## Lu$_{4}$Pd$_{5}$In [P4/mmm]
SevenNet-l3i5 (machine-learned potential) results
cell volume per atom: 20.0 Å^3/atom